DFT results

Within r2SCAN, Ti₂Pd₃Pt (Cmmm, #65) is found to have a principal component of the electric field gradient at the titanium site of 1.35 ×10²¹ V/m², a Ti quadrupolar asymmetry parameter ηQ of 0.24, a magnitude of CQ(Ti) of 8.05 MHz and a position of the highest-frequency peak in the titanium NQR spectrum of 1.71 MHz.
YScGa₄ (Immm, #71) was studied in r2SCAN, where its principal component of the electric field gradient at the gallium site equals 1.88 ×10²¹ V/m², its Ga quadrupolar asymmetry parameter ηQ equals 0.29, its magnitude of CQ(Ga) equals 7.76 MHz and its position of the highest-frequency peak in the gallium NQR spectrum equals 3.93 MHz.
K₃Ce₃PaS₈ (R-3m, #166) was studied in r2SCAN+rVV10, where its principal component of the electric field gradient at the potassium site equals -1.33 ×10²¹ V/m², its K quadrupolar asymmetry parameter ηQ equals 0.06, its magnitude of CQ(K) equals 1.94 MHz and its position of the highest-frequency peak in the potassium NQR spectrum equals 0.969 MHz.
Within r2SCAN, AgAlSe₂ (R-3m, #166) is found to have a principal component of the electric field gradient at the selenium site of 8.50 ×10²¹ V/m² and a Se quadrupolar asymmetry parameter ηQ of 0.00.
Within r2SCAN, BaLa₂O₄ (Fd-3m, #227) is found to have a principal component of the electric field gradient at the barium site of 0.00 ×10²¹ V/m², a principal component of the electric field gradient at the lanthanum site of -17.1 ×10²¹ V/m², a La quadrupolar asymmetry parameter ηQ of 0.00, a magnitude of CQ(La) of 85.2 MHz, a position of the highest-frequency peak in the lanthanum NQR spectrum of 18.2 MHz and a principal component of the electric field gradient at the oxygen site of -0.59 ×10²¹ V/m².
Within r2SCAN+U+rVV10, RbCdNiCl₆ (C2, #5) is found to have a principal component of the electric field gradient at the nickel site of -1.71 ×10²¹ V/m², a Ni quadrupolar asymmetry parameter ηQ of 0.11, a magnitude of CQ(Ni) of 6.71 MHz and a position of the highest-frequency peak in the nickel NQR spectrum of 3.36 MHz.
CrIr₄CuGa₂ (P4/mmm, #123) was studied in r2SCAN, where its principal component of the electric field gradient at the chromium site equals 0.99 ×10²¹ V/m², its Cr quadrupolar asymmetry parameter ηQ equals 0.06, its magnitude of CQ(Cr) equals 3.59 MHz, its position of the highest-frequency peak in the chromium NQR spectrum equals 1.80 MHz, its principal component of the electric field gradient at the copper site equals 0.69 ×10²¹ V/m² and its Cu quadrupolar asymmetry parameter ηQ equals 0.07.
Within r2SCAN, Ba(O₂)₂ (C2/c, #15) is found to have a principal component of the electric field gradient at the barium site of -6.68 ×10²¹ V/m², a Ba quadrupolar asymmetry parameter ηQ of 0.91, a magnitude of CQ(Ba) of 38.1 MHz and a position of the highest-frequency peak in the barium NQR spectrum of 21.5 MHz.
Within r2SCAN+rVV10, ZnSeBr (P2/m, #10) is found to have a principal component of the electric field gradient at the zinc site of 4.31 ×10²¹ V/m², a Zn quadrupolar asymmetry parameter ηQ of 0.50, a magnitude of CQ(Zn) of 12.7 MHz, a position of the highest-frequency peak in the zinc NQR spectrum of 3.65 MHz, a principal component of the electric field gradient at the selenium site of 50.1 ×10²¹ V/m² and a Se quadrupolar asymmetry parameter ηQ of 0.30.
pentlandite-type Co₈PdS₈ was studied in r2SCAN, where its principal component of the electric field gradient at the cobalt site equals -3.58 ×10²¹ V/m², its Co quadrupolar asymmetry parameter ηQ equals 0.26, its magnitude of CQ(Co) equals 36.4 MHz and its position of the highest-frequency peak in the cobalt NQR spectrum equals 7.74 MHz.
Within r2SCAN+U, Mn₂FeMoO₆ (P1, #1) is found to have a principal component of the electric field gradient at the iron site of 4.20 ×10²¹ V/m², a Fe quadrupolar asymmetry parameter ηQ of 0.35, a principal component of the electric field gradient at the molybdenum site of 10.4 ×10²¹ V/m², a Mo quadrupolar asymmetry parameter ηQ of 0.01, a magnitude of CQ(Mo) of 5.52 MHz and a position of the highest-frequency peak in the molybdenum NQR spectrum of 1.66 MHz.
Cs₃AgMg₂Cl₈ (P-3m1, #164) was studied in r2SCAN+rVV10, where its principal component of the electric field gradient at the silver site equals -2.50 ×10²¹ V/m², its Ag quadrupolar asymmetry parameter ηQ equals 0.00, its principal component of the electric field gradient at the magnesium site equals -1.23 ×10²¹ V/m², its Mg quadrupolar asymmetry parameter ηQ equals 0.00, its magnitude of CQ(Mg) equals 5.93 MHz and its position of the highest-frequency peak in the magnesium NQR spectrum equals 1.78 MHz.